Computed values

crystal; space group; case; functional; work function φ [eV]
RuCoNi2; R-3m; (11-20) surface, 6.3 Å film; GGA-PBEsol; 4.60